r2SCAN+U gives Cd2MnO4(130) (Pbam, No. 55) a surface formation energy of 1.32 J/m2.
HSE gives Cu2GaAlS4 (I-4, No. 82) a calculated Eg of 2.61 eV.